PBEsol run on wurtzite indium phosphide in P63mc, #186, biaxial ε∥ = -0.8%, (11-20) plane (remark: doubtful) finished: average high-frequency dielectric constant = 11.30, long-wavelength refractive index n∞ averaged over polarisation directions = 3.362 [expt.: unstrained InP (F-43m): electronic permittivity = 9.6 (table mostly at 300 K), refractive index = 3.549 (at 619.9 nm, spectroscopic ellipsometry)]
vdW-DF-cx run on Au3TlTiS4 in P-43m finished: directionally averaged hole effective mass (harmonic mean) = 0.457 m_0
HSE06+BSE run on rhombohedral TlScF6 in R-3, #148, at p = 15 GPa finished: EB of the lowest-lying direct exciton = 1.199 eV, E_opt (first bright exciton) = 5.382 eV, refractive index n at 589 nm with electron-hole interaction = 1.747
HSEsol run on monoclinic Ag3As11 in Cm, #8 finished: calculated minimum direct energy gap = 1.151 eV, directionally averaged hole effective mass (harmonic mean) = 0.365 m_0
r2SCAN+D3(BJ) run on monoclinic Ge2STeSe2 in Cm, #8, fixed Si2STeSe2 cell finished: mean nearest-neighbour (NN) spacing = 2.330 Å, avg. NN distance at the Ge site (4 neighbors) = 2.379 Å
r2SCAN+D3(BJ) run on trigonal Zr3S3Se2Te in P3m1, #156, biaxial ε∥ = -2.4%, (0001) plane finished: lowest ω_opt(Γ) (< 0 if imaginary) = 22.18 cm^-1
r2SCAN run on orthorhombic Ca2Au2CoNiP4 in C222, #21 (remark: doubtful: two programs disagree under PBEsol) finished: total magnetic moment per atom = 0.15 Bohr magnetons per atom
PET-OMAD-S+D3(BJ) (machine-learned potential) run on tetragonal indium monoxide in I4/mmm, #139, (001) in-plane biaxial strain of +2%, no out-of-plane cell relaxation finished: energy difference ΔE with respect to the unstrained lattice = 8.915 meV per atom, average in-plane stress (tensile positive) = 3.825 GPa
EAM (force field) run on tetragonal Ti2TaMo3 in P4mm, #99 finished: shear modulus (VRH average) = 83.48 GPa, E_Hill = 218.3 GPa, elastic stiffness coefficient c11 = 284.3 GPa, elastic stiffness coefficient c12 = 146.0 GPa, elastic stiffness coefficient c13 = 146.5 GPa, elastic stiffness coefficient c33 = 254.6 GPa
PET-MAD-S 1.6 (machine-learned potential) run on hexagonal Ta3AlC2 in P63/mmc, #194, at p = 16 GPa (remark: without LO-TO splitting) finished: highest phonon wavenumber at q = 0 (without LO–TO splitting) = 713 cm^-1
optB88-vdW run on monoclinic Ge3S5Se in Cm, #8 (remark: without LO-TO splitting) finished: highest phonon wavenumber at q = 0 (without LO–TO splitting) = 358 cm^-1
r2SCAN+SOC run on tetragonal CdHgC4N4S4 in I-4, #82 finished: ΔEf = 0.11 eV per atom